Relaxed structures from a DFT study of the Al vacancy at the As core of the 30° Shockley partial in AlAs (F-43m)

They can include metastable forms and reference structures, such as a clean host or a free molecule. Learned potentials proposed many of the starting structures, and made any amorphous part.

The defect in the dipole's cell (Al287As288, net moment 1 μB), relaxed in r2SCAN:
575
Lattice="21.4726 -19.6914 0.9582 20.3661 19.6914 -0.876 0 0 16.0645" pbc="T T T"
As 12.515 9.407 -0.393
Al 14.85 10.219 -0.266
Al 28.777 10.285 -0.294
As 17.221 6.142 -0.223
As 24.194 6.137 -0.175
Al 19.545 6.952 -0.181
Al 26.501 6.968 -0.226
As 19.517 9.408 -0.191
As 26.476 9.425 -0.222
Al 21.838 10.225 -0.179
As 14.878 12.685 -0.238
Al 17.212 13.502 -0.156
Al 24.158 13.504 -0.161
Al 24.258 3.679 -0.123
As 21.841 12.682 -0.14
As 17.279 15.964 -0.067
As 24.184 15.956 -0.085
Al 15.232 0.444 0.044
Al 19.617 16.798 -0.036
Al 26.913 -2.874 0.218
Al 12.928 -2.885 0.304
As 31.689 -3.608 0.369
Al 31.669 -6.103 0.467
As 8.403 -6.961 0.63
Al 10.689 -6.069 0.574
As 10.624 -3.605 0.712
Al 6.129 -2.904 0.735
Al 34.047 -2.858 0.811
As 6.351 -0.461 0.912
Al 4.072 0.392 1.003
As 41.289 -0.43 1.068
Al 38.996 0.412 1.125
As 34.261 -0.398 1.197
As 4.28 2.849 1.211
Al 6.665 3.569 1.32
As 6.68 6.061 1.385
As 11.18 0.2 1.506
As 11.387 2.74 1.524
Al 34.58 3.781 1.47
As 34.589 6.225 1.514
Al 9.008 6.893 1.528
Al 11.345 10.24 1.594
As 32.262 3.048 1.665
Al 13.749 3.596 1.736
As 13.68 6.076 1.678
Al 29.952 7.031 1.663
As 29.938 9.474 1.691
Al 27.712 3.699 1.826
As 20.708 6.127 1.835
As 27.664 6.156 1.776
Al 16.017 6.918 1.772
Al 23.024 6.947 1.832
As 16.011 9.387 1.754
As 22.993 9.402 1.826
Al 18.341 10.21 1.815
Al 25.306 10.227 1.794
As 25.295 12.677 1.836
As 18.458 2.856 1.872
As 25.42 2.857 1.891
Al 20.774 3.671 1.892
As 18.359 12.674 1.854
Al 20.686 13.497 1.878
As 23.261 -0.429 2.028
As 30.126 -0.426 1.994
Al 18.597 0.402 2.035
Al 25.563 0.401 2
As 20.739 15.958 1.965
Al 23.067 16.786 1.952
As 16.293 -0.417 2.085
Al 32.268 0.676 2.108
As 18.774 -16.817 2.204
Al 21.097 -15.995 2.168
As 21.153 -13.533 2.245
Al 21.141 -6.155 2.242
As 21.081 -3.697 2.169
Al 16.415 -2.874 2.194
Al 23.397 -2.885 2.173
Al 16.539 -12.675 2.307
Al 23.482 -12.723 2.252
As 23.499 -10.259 2.277
As 16.532 -10.224 2.334
Al 25.83 -9.455 2.319
Al 18.849 -9.419 2.283
As 18.823 -6.963 2.263
As 25.819 -6.988 2.289
As 14.113 -3.682 2.303
As 28.107 -3.696 2.268
Al 30.435 -2.863 2.321
Al 28.145 -6.164 2.357
Al 14.168 -6.133 2.355
As 30.499 -10.31 2.451
Al 11.882 -9.395 2.474
As 32.839 -6.966 2.505
As 11.859 -6.943 2.521
Al 7.234 -6.179 2.653
Al 35.183 -6.179 2.719
As 7.207 -3.747 2.74
Al 9.326 -2.478 2.694
As 35.241 -3.71 2.806
Al 37.599 -2.898 2.906
Al 7.819 -0.091 2.927
As 2.869 -0.444 2.971
Al 0.579 0.406 3.026
As 37.823 -0.437 3.11
Al 35.547 0.408 3.185
As 7.883 2.549 3.267
As 35.684 2.877 3.439
As 10.192 5.99 3.539
Al 33.433 7.027 3.543
Al 10.166 3.475 3.553
As 12.509 9.382 3.622
Al 31.109 3.851 3.68
As 31.103 6.274 3.669
Al 12.502 6.896 3.666
Al 28.775 10.257 3.717
As 14.926 2.822 3.796
As 28.869 2.878 3.833
As 17.201 6.113 3.794
As 24.191 6.132 3.839
Al 19.527 6.933 3.835
Al 26.497 6.965 3.789
As 19.506 9.392 3.825
As 26.469 9.417 3.792
Al 14.84 10.211 3.751
Al 21.828 10.211 3.838
As 14.864 12.684 3.782
As 21.948 2.85 3.909
Al 17.255 3.652 3.858
Al 24.251 3.676 3.891
As 21.83 12.669 3.879
Al 17.2 13.498 3.863
Al 24.146 13.489 3.86
As 12.643 -0.432 3.993
As 19.794 -0.427 4.032
As 26.686 -0.432 4.046
Al 14.981 0.364 4.027
Al 22.09 0.395 4.022
Al 28.963 0.413 3.991
As 24.164 15.942 3.955
As 17.256 15.962 3.959
Al 19.592 16.795 3.983
As 22.239 -16.823 4.169
Al 17.629 -15.983 4.227
Al 24.581 -16.013 4.174
As 17.599 -3.696 4.198
As 24.578 -3.709 4.204
Al 19.906 -2.882 4.165
Al 26.898 -2.885 4.242
As 17.674 -13.522 4.3
As 24.639 -13.547 4.259
Al 26.982 -12.754 4.32
Al 19.995 -12.707 4.259
As 27.002 -10.279 4.337
As 20.004 -10.246 4.288
Al 22.328 -9.437 4.28
As 15.348 -6.965 4.339
As 22.309 -6.976 4.258
Al 17.657 -6.15 4.272
Al 24.634 -6.17 4.281
Al 12.904 -2.843 4.296
As 13.059 -10.224 4.446
Al 29.333 -9.456 4.434
Al 15.372 -9.414 4.353
As 29.343 -6.972 4.389
As 31.701 -3.619 4.39
Al 10.661 -6.088 4.511
Al 31.672 -6.116 4.483
As 10.586 -3.608 4.53
As 8.387 -6.991 4.638
Al 6.109 -2.933 4.789
Al 34.07 -2.88 4.81
As 6.349 -0.483 4.905
Al 4.063 0.391 4.971
As 41.221 -0.43 5.09
Al 32.234 0.678 5.085
As 34.375 -0.436 5.186
Al 38.929 0.413 5.16
As 4.284 2.846 5.21
Al 6.672 3.564 5.226
As 6.682 6.057 5.35
Al 34.584 3.776 5.47
As 34.588 6.22 5.533
Al 9.013 6.878 5.514
As 32.274 3.028 5.647
Al 11.344 10.236 5.605
As 11.398 2.751 5.652
As 13.693 6.1 5.704
Al 29.944 7.028 5.699
As 29.935 9.466 5.711
Al 13.728 3.63 5.772
Al 27.697 3.701 5.833
As 20.705 6.122 5.849
As 27.656 6.154 5.792
Al 16.024 6.928 5.789
Al 23.021 6.939 5.847
As 16.014 9.393 5.768
As 22.988 9.393 5.842
Al 18.343 10.212 5.83
Al 25.302 10.209 5.812
As 18.458 2.849 5.88
As 25.407 2.854 5.906
Al 20.773 3.665 5.906
As 18.358 12.674 5.868
As 25.287 12.657 5.856
Al 20.682 13.497 5.894
As 16.301 -0.43 5.998
As 30.229 -0.389 5.982
Al 18.601 0.394 6.006
Al 25.523 0.399 6.036
As 20.723 15.958 5.981
Al 23.04 16.797 5.97
As 23.234 -0.435 6.053
Al 11.649 0.326 6.137
As 18.752 -16.816 6.225
Al 21.079 -15.992 6.183
As 21.075 -3.702 6.188
Al 16.418 -2.88 6.191
Al 23.39 -2.89 6.192
As 21.143 -13.531 6.261
Al 16.536 -12.678 6.324
Al 23.472 -12.717 6.262
As 23.494 -10.254 6.291
Al 18.846 -9.421 6.301
Al 25.827 -9.449 6.331
As 18.819 -6.966 6.284
As 25.82 -6.981 6.303
Al 14.174 -6.165 6.349
Al 21.136 -6.158 6.261
As 14.123 -3.717 6.261
As 28.118 -3.684 6.282
Al 30.448 -2.837 6.33
As 16.529 -10.227 6.354
Al 28.149 -6.156 6.372
As 30.501 -10.322 6.455
Al 11.887 -9.428 6.461
As 11.865 -6.984 6.457
As 32.836 -6.968 6.523
Al 7.23 -6.225 6.673
Al 35.175 -6.167 6.741
Al 9.534 -3.026 6.678
As 7.223 -3.792 6.766
As 35.219 -3.694 6.844
Al 37.575 -2.883 6.931
As 2.844 -0.428 6.951
Al 0.56 0.412 7.015
Al 7.345 0.389 6.99
As 9.536 -0.619 7.246
As 37.736 -0.416 7.151
Al 35.439 0.456 7.28
As 7.784 2.817 7.306
As 35.654 2.91 7.472
Al 10.169 3.577 7.581
As 10.176 6.063 7.572
Al 33.425 7.025 7.566
As 12.512 9.405 7.639
Al 31.104 3.773 7.688
As 31.112 6.218 7.677
Al 12.505 6.925 7.683
Al 28.769 10.237 7.739
As 14.97 2.848 7.806
As 28.845 2.887 7.839
As 17.219 6.133 7.81
Al 26.494 6.95 7.813
As 19.514 9.402 7.842
As 26.465 9.401 7.811
Al 14.847 10.221 7.764
As 14.871 12.69 7.793
As 21.946 2.847 7.927
Al 17.285 3.676 7.871
Al 24.252 3.671 7.914
As 24.186 6.126 7.858
Al 19.542 6.944 7.851
Al 21.834 10.218 7.855
As 21.832 12.675 7.895
Al 17.205 13.505 7.876
Al 24.147 13.494 7.873
As 19.761 -0.425 8.046
As 26.716 -0.424 8.036
Al 15.232 0.4 8.022
Al 22.067 0.39 8.046
Al 29.003 0.442 7.954
As 24.164 15.95 7.956
As 17.262 15.968 7.968
Al 19.596 16.802 8.002
As 12.988 -0.477 8.055
As 22.234 -16.818 8.176
Al 24.576 -16.001 8.174
As 17.586 -3.694 8.212
As 24.58 -3.705 8.219
Al 19.896 -2.88 8.182
Al 17.61 -15.98 8.25
As 17.667 -13.519 8.322
As 24.637 -13.54 8.263
Al 26.984 -12.763 8.309
Al 19.989 -12.705 8.278
As 27.003 -10.285 8.341
As 20.002 -10.245 8.307
Al 22.326 -9.436 8.297
As 22.308 -6.975 8.276
Al 17.647 -6.15 8.29
Al 24.634 -6.166 8.296
Al 13.012 -2.932 8.296
Al 26.9 -2.877 8.254
Al 29.333 -9.458 8.438
Al 15.362 -9.417 8.374
As 15.334 -6.965 8.359
As 29.341 -6.974 8.4
As 31.691 -3.612 8.406
As 13.043 -10.214 8.471
Al 10.743 -6.3 8.528
Al 31.668 -6.104 8.497
As 10.777 -3.894 8.552
As 8.403 -7.02 8.654
Al 6.102 -2.914 8.777
Al 34.045 -2.821 8.851
As 6.146 -0.445 8.932
Al 3.91 0.43 9.009
As 41.252 -0.425 9.104
As 34.204 -0.37 9.242
Al 38.957 0.413 9.154
As 4.24 2.876 9.236
Al 6.605 3.668 9.295
As 6.659 6.132 9.39
Al 34.541 3.776 9.517
Al 9.003 6.926 9.545
As 11.451 2.823 9.635
As 34.578 6.226 9.562
Al 11.346 10.256 9.623
As 32.238 3.027 9.676
As 13.713 6.137 9.714
Al 29.954 7.016 9.705
As 29.941 9.457 9.728
As 9.602 -0.605 9.782
Al 13.772 3.677 9.775
As 27.664 6.145 9.813
Al 16.043 6.952 9.803
As 16.025 9.414 9.785
Al 18.353 10.227 9.847
Al 25.312 10.223 9.827
As 18.469 2.858 9.901
As 25.42 2.852 9.927
Al 20.783 3.673 9.925
Al 27.717 3.687 9.874
As 20.714 6.13 9.867
Al 23.029 6.947 9.867
As 22.998 9.404 9.859
As 18.365 12.689 9.886
As 25.305 12.676 9.863
Al 20.69 13.508 9.912
As 30.084 -0.434 9.967
Al 11.802 0.405 9.975
Al 25.554 0.396 10.043
As 20.739 15.968 9.999
Al 23.063 16.801 9.989
As 16.332 -0.419 10.08
As 23.251 -0.432 10.064
Al 18.626 0.404 10.056
As 18.755 -16.816 10.235
Al 21.078 -15.99 10.196
As 21.073 -3.698 10.204
Al 16.442 -2.875 10.227
Al 23.391 -2.888 10.209
As 21.146 -13.53 10.275
Al 16.528 -12.677 10.347
Al 23.474 -12.719 10.278
As 23.494 -10.257 10.306
Al 25.825 -9.454 10.34
Al 18.843 -9.419 10.32
As 18.815 -6.962 10.301
As 25.813 -6.989 10.316
Al 21.135 -6.156 10.278
As 14.148 -3.711 10.324
As 28.096 -3.703 10.297
Al 30.415 -2.844 10.341
Al 32.213 0.673 10.335
As 16.524 -10.223 10.376
Al 14.181 -6.163 10.384
Al 28.14 -6.166 10.385
As 30.497 -10.286 10.476
Al 11.893 -9.431 10.52
As 32.839 -6.952 10.537
Al 9.572 -2.996 10.473
As 11.878 -6.99 10.564
Al 7.249 -6.199 10.672
Al 35.182 -6.163 10.75
As 7.262 -3.752 10.733
As 35.237 -3.698 10.839
Al 7.512 0.406 10.799
Al 37.592 -2.885 10.942
As 2.835 -0.427 11.027
Al 0.548 0.414 11.069
As 37.818 -0.428 11.151
Al 35.522 0.385 11.236
As 7.829 2.824 11.289
As 35.667 2.868 11.475
Al 10.2 3.607 11.572
As 10.186 6.088 11.579
Al 33.426 7.041 11.595
Al 31.144 3.837 11.721
As 31.106 6.269 11.711
Al 12.516 6.942 11.696
As 12.517 9.419 11.654
As 14.967 2.867 11.821
As 17.224 6.139 11.825
Al 26.506 6.967 11.826
As 26.478 9.422 11.826
Al 14.852 10.233 11.781
Al 28.784 10.263 11.751
As 14.871 12.701 11.811
As 21.956 2.853 11.944
As 28.893 2.861 11.866
Al 17.291 3.681 11.888
Al 24.261 3.677 11.929
As 24.199 6.135 11.874
Al 19.548 6.952 11.868
As 19.523 9.412 11.857
Al 21.845 10.231 11.871
As 21.854 12.691 11.908
Al 17.207 13.511 11.896
Al 24.174 13.515 11.887
Al 15.133 0.418 12.048
Al 28.995 0.384 12.012
As 17.262 15.973 11.99
As 24.23 15.976 11.963
Al 19.598 16.803 12.019
As 12.834 -0.431 12.051
As 19.794 -0.421 12.075
As 26.696 -0.431 12.08
Al 22.096 0.397 12.066
As 22.221 -16.815 12.198
Al 24.557 -15.993 12.207
As 17.596 -3.689 12.247
As 24.576 -3.712 12.238
Al 19.907 -2.877 12.206
Al 17.609 -15.987 12.262
As 17.672 -13.523 12.336
As 24.631 -13.532 12.29
Al 19.993 -12.708 12.295
Al 26.966 -12.721 12.347
As 20.004 -10.247 12.323
Al 22.329 -9.438 12.315
As 22.308 -6.977 12.293
Al 24.635 -6.174 12.315
Al 17.653 -6.145 12.314
Al 12.958 -2.88 12.309
Al 26.895 -2.882 12.274
As 26.999 -10.254 12.366
Al 15.368 -9.405 12.399
As 15.34 -6.953 12.394
As 29.346 -6.957 12.418
As 31.705 -3.595 12.412
As 13.052 -10.202 12.52
Al 29.333 -9.436 12.463
Al 31.674 -6.089 12.511
Al 10.693 -6.104 12.558
As 10.648 -3.624 12.583
As 8.405 -6.98 12.666
Al 6.191 -2.887 12.788
Al 34.083 -2.856 12.853
As 6.444 -0.427 12.88
Al 32.288 0.67 12.933
Al 4.112 0.4 12.992
As 41.239 -0.425 13.148
Al 38.943 0.414 13.199
As 4.269 2.862 13.236
As 34.425 -0.443 13.276
Al 6.616 3.668 13.289
As 6.668 6.133 13.393
Al 34.574 3.778 13.506
As 11.432 2.847 13.637
As 34.595 6.224 13.571
Al 9.007 6.931 13.557
Al 11.348 10.257 13.64
As 32.291 3.001 13.696
As 13.713 6.142 13.729
Al 29.955 7.039 13.736
Al 13.76 3.682 13.786
As 27.668 6.156 13.827
Al 16.044 6.954 13.817
As 16.027 9.415 13.798
As 29.939 9.484 13.754
Al 25.318 10.237 13.843
As 18.471 2.86 13.916
As 25.424 2.857 13.942
Al 20.785 3.676 13.939
Al 27.721 3.696 13.857
As 20.717 6.134 13.883
Al 23.032 6.954 13.879
As 23.004 9.411 13.875
Al 18.356 10.228 13.861
As 18.373 12.689 13.897
As 25.318 12.692 13.883
Al 20.699 13.511 13.923
As 30.29 -0.366 14.012
Al 11.681 0.428 14.015
As 20.757 15.971 14.003
Al 23.084 16.808 13.986
As 16.305 -0.413 14.076
As 23.25 -0.43 14.097
Al 18.613 0.405 14.059
Al 25.549 0.399 14.075
Al 21.082 -15.991 14.222
As 21.079 -3.697 14.226
Al 16.416 -2.868 14.244
Al 23.396 -2.886 14.227
As 18.756 -16.814 14.255
As 21.149 -13.53 14.296
Al 23.478 -12.716 14.306
As 23.499 -10.254 14.327
Al 18.85 -9.417 14.337
As 18.822 -6.961 14.32
As 25.825 -6.982 14.339
Al 21.14 -6.155 14.296
As 14.105 -3.674 14.339
As 28.125 -3.681 14.31
Al 30.448 -2.804 14.347
Al 16.54 -12.673 14.359
As 16.533 -10.22 14.393
Al 25.832 -9.45 14.374
Al 14.161 -6.13 14.401
Al 28.152 -6.15 14.404
As 30.499 -10.281 14.492
Al 11.874 -9.359 14.531
As 32.839 -6.951 14.553
As 11.835 -6.891 14.576
Al 7.262 -6.164 14.696
Al 9.591 -2.839 14.724
Al 35.182 -6.168 14.776
As 7.293 -3.72 14.777
As 35.232 -3.702 14.876
Al 37.587 -2.883 14.967
As 2.937 -0.422 15.002
Al 7.495 0.42 14.992
As 9.728 -0.426 15.124
Al 0.627 0.408 15.058
As 37.783 -0.422 15.203
Al 35.498 0.453 15.295
As 7.775 2.858 15.308
As 35.676 2.907 15.498
Al 10.144 3.606 15.558
As 10.177 6.085 15.595
Al 33.428 7.039 15.591
Al 31.128 3.77 15.701
As 31.121 6.219 15.717
Al 12.508 6.928 15.713
As 14.979 2.871 15.826
As 28.866 2.89 15.878
Al 17.297 3.689 15.904
As 12.969 -0.426 15.989
Al 29.06 0.445 15.971
As 21.951 2.853 15.962
As 19.76 -0.419 16.096
As 26.762 -0.418 16.081
Al 22.07 0.396 16.082
As 22.251 -16.82 16.212
Al 24.594 -16.012 16.227
Al 19.897 -2.875 16.218
Al 17.626 -15.979 16.283
As 24.646 -13.549 16.307
Al 19.998 -12.704 16.313
As 20.011 -10.244 16.338
Al 22.333 -9.434 16.332
As 22.317 -6.973 16.308
Al 24.641 -6.163 16.331
Al 17.646 -6.144 16.325
As 17.586 -3.687 16.255
As 24.591 -3.701 16.252
As 17.679 -13.518 16.352
Al 26.991 -12.769 16.384
As 27.007 -10.289 16.393
Al 15.363 -9.402 16.407
As 29.343 -6.97 16.438
As 15.33 -6.948 16.399
As 13.043 -10.196 16.508
Al 29.334 -9.453 16.487
